DFT results

Task: estimate the r2SCAN result for ordered InP0.8Sb0.2 (No. 44).
Answer: mass per unit volume 4.963 g cm⁻³, average nearest-neighbor distance 2.582 Å, lattice parameter along the a axis 4.266 Å, cell parameter along the b axis 21.35 Å, c 6.022 Å and In-site bond length averaged over the 4 nearest neighbours 2.615 Å

Q: What does r2SCAN give for C15 Cr2Ta (remark: without LO-TO splitting)?
A: The highest optical phonon frequency at Γ is 416 cm⁻¹.

Q: What does r²SCAN+D3(BJ)-ATM give for CaSiTeO6 (P-6c2)?
A: The ΔH_f is -2.34 eV atom⁻¹.

Task: estimate the MACE-MPA-0 (machine-learned potential) result for HfZr3P2 (I4mm).
Answer: volume per atom 18.0 Å³/atom

Task: estimate the MACE-MPA-0 (machine-learned potential) result for Al3Ga2As5 (R3m).
Answer: ΔH_f -0.43 eV atom⁻¹

Task: estimate the PET-OMat-S+D3(BJ) (machine-learned potential) result for ordered Mg0.5Zn0.5Se (No. 31).
Answer: lowest Γ-point phonon frequency excluding acoustic modes (imaginary reported as negative) 44.50 cm⁻¹, direction-averaged lattice contribution to the thermal conductivity at 300 K 4.593 W/m-K and directionally averaged lattice thermal conductivity at 300 K without isotope scattering 4.693 W/m-K

Q: What does r2SCAN give for AuAgPt2 (No. 10) (+2% biaxial strain parallel to (001), zero out-of-plane strain) (remark: without LO-TO splitting)?
A: The highest optical phonon frequency at Γ is 174 cm⁻¹.

Task: estimate the MACE-MPA-0 (machine-learned potential) result for FeCrW2 (No. 225) (constrained to the Ta2CrFe lattice).
Answer: lowest Γ-point phonon frequency excluding acoustic modes (imaginary reported as negative) 120.3 cm⁻¹

Q: What does PET-MAD-S 1.6 (machine-learned potential) give for Zn4Be2S2Te3Se (No. 5)?
A: The ΔH_f is -0.72 eV atom⁻¹.

Q: What does HSE06+D3 give for SiBr4 (No. 121) (at 2 GPa) (remark: without LO-TO splitting)?
A: The highest optical phonon frequency at Γ is 487 cm⁻¹.

Task: estimate the evGW0@PBEsol result for HgGaBr4 (P-1) (at 3 GPa).
Answer: calculated bandgap 4.10 eV

Task: estimate the HSE06 result for V2Os (P-3m1).
Answer: ΔH_f -0.52 eV atom⁻¹

Q: What does r²SCAN-L give for SnAl4SiTe2 (No. 82)?
A: The m_h* (harmonic average over directions) is 0.253 m₀.

Q: What does PET-OMAD-S (machine-learned potential) give for Mg2AlIn3Se8 (R-3m)?
A: The bulk modulus is 57 GPa.

Task: estimate the PBEsol result for Ni2Mo3V3 (No. 155).
Answer: magnetic moment 0.02 μ_B/atom

Task: estimate the PET-OMat-S (machine-learned potential) result for Sc2Ti2SiGe (Imma).
Answer: ΔH_f -0.70 eV atom⁻¹

Q: What does HISS give for ZnZrSc (No. 129) (constrained to the ScZrAl lattice)?
A: The N(E) within ~0.2 eV of E_F is 0.493 states/eV per atom.

Task: estimate the r2SCAN result for La3Si2N3O4 (No. 119).
Answer: lattice parameter along the a axis 3.661 Å, c 21.29 Å, mass per unit volume 6.737 g cm⁻³ and average nearest-neighbor distance 2.098 Å

Task: estimate the LDA result for hexagonal-diamond Ge (No. 194) (under uniaxial strain of +3% in the [1-100] direction).
Answer: calculated bandgap 0.00 eV

Task: estimate the SevenNet-l3i5 (machine-learned potential) result for TaBiO4 (No. 8).
Answer: ΔH_f -2.17 eV atom⁻¹

Q: What does PBEsol give for SnCsI3 (No. 140) (remark: without LO-TO splitting)?
A: The highest optical phonon frequency at Γ is 114 cm⁻¹.

Q: What does HSE06 give for ZnPtSi4N4 (No. 132)?
A: The ΔH_f is 0.72 eV atom⁻¹.

Q: What does LDA give for MnP2 (No. 191) (remark: not the ground state; doubtful: it relaxed to a cell whose proportions differ from the given one's by over 8%)?
A: The magnetic moment is 0.00 μ_B/atom.

Task: estimate the HSE06 result for Sc6SiGe2Se3 (No. 12).
Answer: calculated bandgap 0.00 eV

Q: What does PBEsol give for AlAgYLa (No. 99)?
A: The N(E) within ~0.2 eV of E_F is 0.743 states/eV per atom, the Fermi-surface average of v_F is 3.074 10⁵ m/s, the G_Hill is 26.99 GPa, the polycrystalline Young's modulus (Hill) is 70.64 GPa, the C11 is 80.44 GPa and the C12 is 44.02 GPa.

Task: estimate the r2SCAN result for TaBiSe4 (No. 88).
Answer: m_h* (harmonic average over directions) 0.551 m₀

Q: What does HSE06+D3 give for CdI2-type SnSe2 (sheared by +4.5% between the [11-20] and [1-100] axes)?
A: The lowest Γ-point phonon frequency excluding acoustic modes (imaginary reported as negative) is 115.9 cm⁻¹.

Q: What does r2SCAN give for WMo2Ti3Ge2Si (No. 38)?
A: The mean separation ⟨d⟩ between tungsten and its 4 closest neighbors is 2.545 Å.

Q: What does HISS give for GaIn3SbPAs2 (No. 8)?
A: The volume per atom is 27.3 Å³/atom.

Q: What does r2SCAN give for Al3In2AsSb4 (No. 160) (remark: doubtful: the gap is so narrow that the bands may be inverted)?
A: The CBM effective mass is 0.08 m₀.

Q: What does r²SCAN+SOC give for MoTa2 (No. 69)?
A: The volume per atom is 17.1 Å³/atom.

Q: What does PET-OMAD-S (machine-learned potential) give for RhAsTe (No. 198)?
A: The volume per atom is 19.5 Å³/atom.